Simulation summary

HSE06 gives interstitial Ta in α-Al2O3 (most stable geometry for each charge state) (remark: the same atoms are lower as another defect; a doubtful state; the supercell may bias an open shell's anisotropy; not checked against measurements) a dΔE_f/dε for (001) in-plane biaxial strain (positive in tension), q = +4, ε_F = 0 at the VBM of -203 meV/% and a formation energy strain slope, uniaxial tension ∥ [100], q = +4, E_F − E_VBM = 0 of -71 meV/%.
transition-state theory on ωB97M-V//r2SCAN+rVV10 gives the reaction In(CH3)2* → InCH3* + CH3* (decomposition of an adsorbed fragment; the group's CH3 moves to a surface Al atom that is three or more bonds from its site, and its In atom bonds to a surface As atom that is two bonds from its site) at two bonded surface atoms (Al-CH3 and As-In(CH3)2) on otherwise unpassivated AlAs(110) surface (surface supercell of 1.36 nm²) (remark: r2SCAN+rVV10 missed its lab check on barriers) a log10 of k in 1/s for the activated step at a temperature of 400 °C of 9.4, a log10 of k in 1/s for the activated step at a temperature of 550 °C of 9.9 and a log10 of k in 1/s for the activated step at a temperature of 700 °C of 10.3.